r2SCAN predicts that La6RhIr2N [R3] has a plasma energy of 0.92 eV, a root mean square (RMS) electron velocity on the Fermi surface of 1.94 ×10⁵ m/s, an interconnect figure of merit ρλ of 123 ×10⁻¹⁶ Ω m², a min. plasma freq. of 0.81 eV, a Drude plasma energy (maximum over directions) of 0.97 eV and an electrical resistivity times electron mean free path (ρ·λ) for transport along the best axis of 115 ×10⁻¹⁶ Ω m².
r2SCAN gives YZnAl [P-6m2] an abs. cross section per particle volume (small sphere in water, 400–700 nm) of 18 μm²/μm³ and an abs. cross section per particle volume (small sphere in water, 700–1350 nm) of 6.3 μm²/μm³.
r2SCAN gives In₅MoZr₆ [P2/m] a resistivity × MFP, worst axis of 25.9 ×10⁻¹⁶ Ω m².
r²SCAN+rVV10 gives C4H2Cl2N4O2 [C2/c] an average Bader charge of C of 0.95 e, an average Bader charge of H of 0.51 e, an average Bader charge of O of -0.50 e, an average Bader charge of N of -0.88 e and an average Bader charge of Cl of -0.15 e.
r²SCAN with spin–orbit coupling predicts that IrMg₂H₇ [R-3m] has a valence-band spin splitting of 0.00 meV, a coefficient α of the SOC-induced valence-band spin splitting of 0.00 eV Å, a CB spin splitting of 0.00 meV and a conduction-band spin-splitting coefficient α of 0.00 eV Å.
r2SCAN gives SnGa₃Sr₂ [Fmmm] a mean imaginary dielectric constant ε₂ due to interband transitions at wavelengths of 800 to 2500 nm of 14.
r²SCAN shifted to the HSE06 gap gives UAc₂O₆ [Immm] a refractive index in the long-wavelength limit of 2.24, a high-frequency dielectric constant ε∞ of 5.02, a real refractive index (589 nm) of 2.34, a long-wavelength refractive-index anisotropy of 0.022, a birefringence Δn at 589 nm of 0.038 and an Abbe number of 15.
r2SCAN gives Sn₃PdCa₃Ge₂ [P-62m] a formation energy from the elements of -0.65 eV atom⁻¹.
r2SCAN predicts that Cu₆TlS₄ [I4/mmm] has a mean imaginary dielectric constant ε₂ due to interband transitions at wavelengths of 800 to 2500 nm of 5.5.
r2SCAN predicts that GaFeNi₂ [P4/mmm] has a closest Ni–Fe contact distance of 2.52 Å and a closest Ni–Ga contact distance of 2.52 Å.
r²SCAN+rVV10 gives C₁₀H₁₆O₁₀Zn [P-1] a hole effective mass at 5° from the a axis of 2.9 m₀ and a mh* (∥ b) of 9.5 m₀.
r2SCAN predicts that Y2Cr4Ga3N3 [C2/c] has an occupation n_4p per Ga atom of 2.4, a centre of gravity of the occupied Ga 4p states with respect to the top of the valence band of -3.26 eV, an occupation n_2p per N atom of 4.2 and a centre of gravity of the occupied N 2p states with respect to the top of the valence band of -4.40 eV.
r2SCAN gives Zr2Ru5B2P [P4/mbm] an ε′(633 nm) of 19 and an imaginary permittivity ε″ at 633 nm of 25.
r²SCAN+U gives TiInZnF₆ [C2/c] an opposite-spin valence band edge below the VBM of 1.45 eV and an opposite-spin CBM relative to the overall CBM of 0.60 eV.
r²SCAN+rVV10 gives LuAgTl₂Cl₆ [P-1] an occupation n_4f per Lu atom of 14, a centre of gravity of the occupied Lu 4f states with respect to the top of the valence band of -3.61 eV, an occupation n_3p per Cl atom of 5.5 and a centre of gravity of the occupied Cl 3p states with respect to the top of the valence band of -2.46 eV.
r2SCAN gives Fe₂CoSe₄ [C2/m] a resistivity × MFP, worst axis of 149 ×10⁻¹⁶ Ω m².
r²SCAN+U gives Fe₂ZnK₃F₉ [C2] a Neel temperature of 38 K, a TMF of 74 K, a Curie–Weiss temperature of -84 K, a bandwidth of the spin-wave dispersion of 9.3 meV, a maximum spin wave speed c_max of 3.4 km/s and a min. magnon speed of 2.3 km/s.
r²SCAN with spin–orbit coupling gives KMoSbO5 [P21/c] an electronic band gap at the r2SCAN+SOC level of 3.67 eV.
r2SCAN gives Cu3TeS2 [C2/m] a formation energy from the elements of -0.15 eV atom⁻¹.
r2SCAN gives RuZrC [P-62m] a mean imaginary dielectric constant ε₂ due to interband transitions at wavelengths of 800 to 2500 nm of 14.
r²SCAN+rVV10 gives C₁₅H₁₄BrNO₂ [P-1] an occupation n_2p per N atom of 3.7, a centre of gravity of the occupied N 2p states with respect to the top of the valence band of -6.14 eV, an occupation n_4p per Br atom of 5.0 and a centre of gravity of the occupied Br 4p states with respect to the top of the valence band of -2.82 eV.
r²SCAN+rVV10 gives PmNaFr₂Cl₆ [Fm-3m] an average volume per atom of 31.7 Å³ per atom.
r2SCAN predicts that ZnRh₂Hf [Fm-3m] (remark: metallic, and in good metals electrons carry most of the heat) has a κe (Wiedemann–Franz, 300 K) of 52 W/m-K, a ratio of bulk modulus to shear modulus of 2.42, a longitudinal elastic wave velocity (vl) of 5.02 km/s, a shear sound velocity of 2.59 km/s, a Debye-averaged speed of sound of 2.90 km/s, a Debye characteristic temperature of 350 K and a minimum phonon thermal conductivity of 0.93 W/m-K.
r²SCAN+rVV10 gives GaCuLa₂Se₅ [Cmc2₁] a bulk elastic modulus of 56 GPa.